At the harmonic transition-state theory on rev-vdW-DF2 level, the reaction Ru(acac)2(CO)2* → Ru(CH3C(O)CHC(CH2)O)(acac)(CO)2* + H* on Ru(10-15) (acac: acetylacetonate) (remark: this method missed its lab check on barriers) shows a log10 of the forward rate constant in s⁻¹ at 200 °C of 10.6, a log10 of the forward rate constant in s⁻¹ at 300 °C of 10.9, a log10 of the forward rate constant in s⁻¹ at 400 °C of 11.1, a log10 of the backward rate constant in site⁻¹ s⁻¹ at 300 °C and unit coverages of -9.5 and a reactive sticking coefficient at 300 °C (log10) of 0.0.
According to harmonic transition-state theory on optB88-vdW//rev-vdW-DF2, the loss of one H atom from adsorbed CH₃CCH to the Mo(111) surface, leaving CH₂CCH* and H* (remark: the same calculation in rev-vdW-DF2 missed its lab check on barriers) has a log10 of the forward rate constant in s⁻¹ at 200 °C of 8.4, a log10 of the forward rate constant in s⁻¹ at 300 °C of 9.1, a log10 of the forward rate constant in s⁻¹ at 400 °C of 9.6, a log10 of the backward rate constant in site⁻¹ s⁻¹ at 300 °C and unit coverages of 4.9 and a reactive sticking coefficient at 300 °C (log10) of 0.0.
According to harmonic transition-state theory on r²SCAN+rVV10//rev-vdW-DF2, the reaction RhCp(CO)2* → Rh(CO)2* + (Cp)* on Rh(211) (remark: the same calculation in rev-vdW-DF2 missed its lab check on barriers; a bond is so stretched that an adsorbate may be little more than its pieces; it probably has a faster way to split; no saddle was found on the path; the slab's lower magnetic state isn't used) has a log10 of the forward rate constant in s⁻¹ at 200 °C of 10.1, a log10 of the forward rate constant in s⁻¹ at 300 °C of 10.9 and a log10 of the forward rate constant in s⁻¹ at 400 °C of 11.5.